Computed values

crystal; case; functional; remark; shift of the vacuum level from the unmodified surface (against the potential deep in the slab) [eV]
rearranged surface-fluorinated rutile TiO2(110) slab (terminal F_t and bridging F_br) with HF adsorbed at an areal density of 3.5 nm⁻²; surface unit cell of 1.15 nm²; HSE06//r2SCAN+rVV10; "a rebuilt layer, which a real surface needn't reach; sensitive to the slab's thickness"; -0.48